Crystal; Space group; Method; Result
La2NiIr3Si4; P-4m2; DFT-r2SCAN; "size of the Ni NMR quadrupolar coupling C_Q 15.1 MHz; highest-frequency Ni NQR line 7.57 MHz"
NaLuZn2F8; I422; DFT-r2SCAN; "size of the Lu NMR quadrupolar coupling C_Q 296 MHz; highest-frequency Lu NQR line 63.4 MHz; zinc electric field gradient (V_zz) 13.6 ×10²¹ V/m²; Zn-site field-gradient asymmetry parameter 0.11; size of the Zn NMR quadrupolar coupling C_Q 40.1 MHz; highest-frequency Zn NQR line 12.0 MHz"
MgAgInGa; R3m; DFT-r2SCAN; "size of the Ga NMR quadrupolar coupling C_Q 6.52 MHz; highest-frequency Ga NQR line 3.26 MHz"
ordered AuI0.5Br0.5; P2/c; r2SCAN+rVV10; "size of the Br NMR quadrupolar coupling C_Q 277 MHz; highest-frequency Br NQR line 148 MHz"
La4GeAsS2; P2/m; r2SCAN+rVV10; "size of the As NMR quadrupolar coupling C_Q 13.4 MHz; highest-frequency As NQR line 6.97 MHz"
BaPd12B6; R-3m; DFT-r2SCAN; "size of the B NMR quadrupolar coupling C_Q 0.821 MHz; highest-frequency B NQR line 0.414 MHz"
SrBiRhO6; P-31c; DFT-r2SCAN; "size of the O NMR quadrupolar coupling C_Q 5.11 MHz; highest-frequency O NQR line 1.39 MHz"
Na2Mn3Br6Cl2; R-3m; r2SCAN+U+rVV10; "size of the Mn NMR quadrupolar coupling C_Q 6.35 MHz; highest-frequency Mn NQR line 1.80 MHz; bromine electric field gradient (V_zz) -13.4 ×10²¹ V/m²; Br-site field-gradient asymmetry parameter 0.02; size of the Br NMR quadrupolar coupling C_Q 99.9 MHz; highest-frequency Br NQR line 49.9 MHz"